Simulation summary

Formula, Case, Theory, Remark, Result
polar orthorhombic (Pca21) ZrO2 with Sr on 6.25% of the cation sites and compensating vacancies on 3.12% of the O sites, "(001) film at -2% biaxial strain, one quasi-random Zr30Sr2O62 cell, single domain, axis 1 the long one and 3 along the polarization as counted from fluorite", r²SCAN, not checked against measurements; functionals disagree widely, "effective piezoelectric coefficient d33,f of a clamped film along the film normal -2.32 pm/V"
"aluminum-doped Hf0.75Zr0.25O2 in the polar Pca2_1 phase, Al on 12.5% of cation sites with compensating V_O on 3.12% of O sites", "stress-free, one quasi-random Hf21Zr7Al4O62 cell, single domain, axis 1 the long one and 3 along the polarization as counted from fluorite", HSE, not checked against measurements, "clamped-film piezoelectric coefficient d33,f along c -8.07 pm/V"
cation-deficient wurtzite AlN with 2.08% of cation sites vacant to compensate O on 6.25% of anion sites, "(0001) film at +1% biaxial strain, Al47N45O3 cell, single domain", r²SCAN+rVV10, this method missed its lab check, "effective piezoelectric coefficient d33,f of a clamped film along the film normal 4.95 pm/V"
wurtzite AlN with Mg on 16.7% of the cation sites and Hf on 16.7% of the cation sites, "(0001) film at -1% biaxial strain, one quasi-random Al32Mg8Hf8N48 cell, single domain", r²SCAN+rVV10, this method missed its lab check, "effective piezoelectric coefficient d33,f of a clamped film along the film normal 7.96 pm/V"